Computed values

TlCs4F5 [No. 79]; DD-PBE0; calculated band gap: 7.72 eV
ZnCd3Se2Te2 [No. 156]; HSE06; calculated band gap: 1.14 eV
Sb2SnSe5 [No. 1], under biaxial strain of -0.8% in the (001) plane; r2SCAN+D3(BJ); calculated band gap: 1.56 eV
InAgSe2 [No. 160]; PBEsol; calculated band gap: 0.00 eV; vs experimental value: InAgSe2 (I-42d): band gap = 1.2 eV
ZrGeO4 [Cmmm], +3% biaxial strain in the (001) plane, other dimensions held; HSE06; calculated band gap: 2.86 eV
V3ZrB4 [No. 25], in the unit cell of ZrTa3B4; HSE06; calculated band gap: 0.00 eV
ordered Ge0.5Si0.5O2 [No. 82], in the unit cell of SnSiO4; HSE06; calculated band gap: 6.21 eV
Fr2AsCl5 [No. 107]; M06-SX; calculated band gap: 4.49 eV